[LAK on r2SCAN geometries] amorphous InGaZnO_x (In/Ga/Zn molar ratio 3/1/2), O atom (bonded to 3 In and 1 Ga; 3.15 Å from the defect) at interstitial H (charge +1; as a hydroxyl; nearest metals In at 2.6 Å, In at 2.7 Å, In at 2.8 Å, Ga at 2.8 Å and In at 2.9 Å) (remark: such values missed their lab check; a learned potential made the glass): quadrupole coupling C_Q of ¹⁷O = 2.94 MHz
[LAK on r2SCAN geometries] amorphous In-Ga-Zn oxide (In:Ga:Zn = 4:1:1), O atom (bonded to 3 In; 3.52 Å from the defect) at an O vacancy (charge 0; the missing O was bonded to 3 In; nearest metals In at 1.5 Å, In at 1.9 Å, In at 2.9 Å, In at 3.5 Å and In at 3.7 Å) (remark: such values missed their lab check; a learned potential made the glass; the structure isn't a minimum in HSE06): quadrupole coupling C_Q of ¹⁷O = 5.20 MHz
[LAK on r2SCAN geometries] melt-quenched amorphous InGaZnO4 (quench rate 3 K/ps), O atom (bonded to 1 In, 2 Ga and 1 Zn; 2.49 Å from the defect) at an O vacancy holding one H (charge -1; as H on metal; the missing O was bonded to 3 Ga; nearest metals Ga at 1.9 Å, Ga at 2.4 Å, Ga at 2.5 Å, Ga at 2.7 Å and Zn at 3.4 Å) (remark: such values missed their lab check; a learned potential made the glass; it may ionize in a larger cell; metals trap two of the electrons, and in HSE06 such forms are almost never as stable as charge +1): quadrupole coupling C_Q of ¹⁷O = 3.43 MHz
[LAK on r2SCAN geometries] amorphous InGaZnO_x (In/Ga/Zn molar ratio 2/1/1), O atom (bonded to 2 In and 1 Ga; 3.37 Å from the defect) at an O vacancy holding one H (charge +1; as H on metal; the missing O was bonded to 2 Ga and 1 Zn; nearest metals Ga at 1.8 Å, Zn at 1.9 Å, Ga at 2.6 Å, Ga at 2.7 Å and Ga at 3.7 Å) (remark: such values missed their lab check; a learned potential made the glass; the sign means little, as η is near 1): quadrupole coupling C_Q of ¹⁷O = -4.10 MHz
[LAK on r2SCAN geometries] amorphous In-Zn oxide (In:Zn = 1:1), O atom (bonded to 2 In and 1 Zn; 2.69 Å from the defect) at interstitial H (charge -1; as H on metal; nearest metals Zn at 1.7 Å, Zn at 1.8 Å, In at 2.2 Å, Zn at 3.3 Å and Zn at 3.3 Å) (remark: such values missed their lab check; a learned potential made the glass; usually not the lowest form at this charge; includes a lasting rearrangement of the glass): quadrupole coupling C_Q of ¹⁷O = 4.43 MHz